Task: estimate the LAK result for a stack of orthorhombic Hf0.5Zr0.5O2 between TiN(111) electrodes with 5.6 more O per nm² (interface 1) (remark: one small model of the interface; the same calculation in HSE06 failed its lab check).
Answer: ΦBn = EC(oxide) − EF(metal) 0.12 eV

Q: What does r²SCAN-D4//ωB97X-D3(BJ) give for the reactant complex of the gas-phase abstraction Ru(PhEt)(chd) + OH → Ru(cyclo[C(CH2CH2)CHCHCHCHCH])(chd) + H2O (doublet; PhEt: ethylbenzene, chd: 1,3-cyclohexadiene) (remark: not checked against measurements)?
A: The H(298 K) − ΣH(free reactants, 298 K) is -142.6 kJ/mol.